| formula | symmetry | system | functional | remark | result |
|---|---|---|---|---|---|
| trigonal Ti₆Sn₂N(0001) slab | P3̄m1 | Ti₃Sn-terminated, with N beneath | r2SCAN meta-GGA | - | mean in-plane tensile surface stress 2.2 N/m |
| α-PbO2-type magnesium difluoride | - | neutral vacancy on the Mg sublattice, Mg-rich | r2SCAN meta-GGA | - | formation energy 14.24 eV |
| monoclinic La₄GeAsSe₂(100) slab | P2/m | terminated by a half-occupied layer of Se, with 2 La beneath | r²SCAN+rVV10 | - | mean in-plane tensile surface stress -0.3 N/m |
| Y7Ru2Te2 | Imm2 | (010) surface, ending in YTe2 over Y | r2SCAN meta-GGA | - | work function φ 3.99 eV |
| wurtzite aluminium nitride | - | Inᵢ diffusion, charge state +1 | r2SCAN meta-GGA | r2SCAN's barrier changed by +0.47 eV from the smaller supercell to the larger, so it may not be converged in the cell's size; this method missed its lab check | hopping barrier within the (0 0 1) plane 0.49 eV |
| ThCr2Si2-type HoIr₂Si₂(001) slab | - | terminated by a half-occupied layer of Ho, with Si beneath | r2SCAN meta-GGA | - | work function φ 2.94 eV |
| BaSr3Cu4 | P3m1 | (0001) surface, ending in Ba over 2 Cu | r²SCAN+rVV10 | - | work function φ 2.70 eV |
| monoclinic Ba₃SnP₃(010) slab | P2₁/c | Sn-terminated, with P beneath, from the bulk band edges | HSE06 hybrid DFT | - | E_vac − E_VBM 3.74 eV |
| anatase titanium(IV) oxide | I4₁/amd | Al-vacancy pair (Al_Ti–V_O) | HSE06 hybrid DFT | - | association energy ((Al_Ti-V_O)⁺² formed from Al_Ti⁰ + V_O⁺², positive if bound) 0.27 eV; association energy ((Al_Ti-V_O)⁺¹ formed from Al_Ti⁻¹ + V_O⁺², positive if bound) 0.44 eV |
| KAg5S3 | P-62c | P on S's site, site 6h at 0.09 0.87 0.25, in the growth that favours it most | r²SCAN with HSE06 band edges | - | defect formation energy ΔH_D,q (q = -1, E_F = E_V) 2.85 eV |
| cubic ordered AlSb₀.₁₂₅As₀.₈₇₅ | F4̄3m | Cr substituting for Al, site 16e at 0.13 0.13 0.13, in the growth that favours it most | r²SCAN with HSE06 band edges | - | defect formation energy ΔH_D,q (q = +1, E_F = E_V) 1.02 eV; defect formation energy ΔH_D,q (q = 0, E_F = E_V) 1.44 eV; defect formation energy ΔH_D,q (q = -1, E_F = E_V) 2.66 eV; defect formation energy ΔH_D,q (q = -2, E_F = E_V) 4.60 eV |
| tetragonal ordered Ge₀.₇₅Si₀.₂₅ | P4̄m2 | neutral vacancy on the Si sublattice, Si-rich | r2SCAN meta-GGA | - | ΔE_f without atomic relaxation 3.40 eV; net magnetic moment change Δμ 0.0 μB |
| monoclinic AgZnInSe₃ | Cm | Sr substituting for Ag | HSE06 hybrid DFT | - | ε(+1/0) − E_v 0.94 eV; E_c − ε(+1/0) 0.01 eV |
| KCuZrSe3 | Cmcm | Se vacancy, site 8f at 0 0.38 0.55, in the growth that favours it most | r²SCAN with HSE06 band edges | further charges may be stable | defect formation energy at mid-gap 1.34 eV |
| tetragonal Sr₅Ag₂Zn(001) slab | I4/mcm | terminated by a half-occupied layer of Zn, with 2 Sr beneath | r2SCAN meta-GGA | - | outward relaxation of surface Zn atoms relative to the slab center -0.79 Å |
| orthorhombic InGa₂N₃ | Cmc2₁ | vacancy on the In sublattice, in equilibrium with the phases into which the crystal would decompose | r²SCAN with HSE06 band edges | further charges may be stable | defect formation energy ΔH_D,q (q = +3, E_F = E_V) 4.09 eV; defect formation energy ΔH_D,q (q = +2, E_F = E_V) 4.77 eV; defect formation energy ΔH_D,q (q = +1, E_F = E_V) 5.47 eV; defect formation energy ΔH_D,q (q = 0, E_F = E_V) 6.03 eV; defect formation energy ΔH_D,q (q = -1, E_F = E_V) 7.28 eV; defect formation energy ΔH_D,q (q = -2, E_F = E_V) 8.81 eV |
| tetragonal cupric telluride (CuTe) | P4/nmm | - | r²SCAN+rVV10 | - | layer strain upon isolation from the bulk -3.5 %; bulk layer spacing d 6.24 Å; shortest distance between atoms in adjacent layers 3.85 Å |
| benitoite-type BaSnSi₃O₉ | - | interstitial H | r²SCAN with HSE06 band edges | further charges may be stable | ε(+1/-1) − E_v 4.24 eV; E_c − ε(+1/-1) 1.56 eV |
| monoclinic BaAg₂PdF₆ | C2/m | vacancy on the F sublattice, site 4e at 0.25 0.25 0, in the growth that favours it most | r²SCAN with HSE06 band edges | further charges may be stable | defect formation energy at mid-gap 1.19 eV |
| triclinic Al₁₁O₁₅N | P1 | N-on-Al antisite, site 1a at 0.52 0.24 0.86 | r²SCAN with HSE06 band edges | further charges may be stable | ZPL position for hole capture by a center of charge -1 3.32 eV; relaxation energy for hole capture in charge state -1 2.32 eV; mean phonon energy ħω for hole capture at q = -1 70 meV; classical barrier for nonradiative hole capture in charge state -1 0.11 eV |
| hexagonal calcium zinc oxysulfide (CaZnOS) | P6₃mc | vacancy on the Zn sublattice | HSE06 hybrid DFT | further charges may be stable | ε(+4/+2) − E_v 0.26 eV; E_c − ε(+4/+2) 3.78 eV; ε(+2/0) − E_v 0.90 eV; E_c − ε(+2/0) 3.14 eV; ε(0/-2) − E_v 1.56 eV; E_c − ε(0/-2) 2.48 eV |
| rhombohedral SrLaAsSe | R3m | vacancy on the Sr sublattice, in the growth that favours it most | r²SCAN+rVV10 with HSE06 band edges | - | defect formation energy ΔH_D,q (q = -2, E_F = E_V) 3.87 eV |
| wurtzite gallium mononitride | P6₃mc | Al-P pair (Al_Ga–P_N) | HSE06 hybrid DFT | - | net spin magnetic moment m_s at defect charge +1 1 μB; net spin magnetic moment m_s at defect charge 0 0 μB |
| NdRh3Si2 | Imma | (010) surface, ending in NdRh over Si | r2SCAN meta-GGA | - | work function φ 3.78 eV |